Simulation summary

1. HfSiO4 (hafnium(IV) silicate) in I4_1/amd, substitutional copper on the hafnium site (Cu(Hf)), net spin 3 μB at charge 0 and 2 μB at charge -1: r2SCAN (remark: the same atoms are lower as another defect; the spin is unsure; from an extrapolated curve; such barriers missed their lab check, and real ones can be far lower) classical activation energy for hole capture at charge -1, from the CC diagram 0.02 eV, non-radiative hole-capture barrier by Marcus theory, starting from charge state -1 0.03 eV
2. gas-phase dissociative ionization e⁻ + MoCl3(NMe2) → MoCl2(NMe2)⁺ + Cl + 2 e⁻: CCSD(T)//ωB97X-D3(BJ) (remark: not checked against measurements) 0 K thermochemical threshold energy 11.04 eV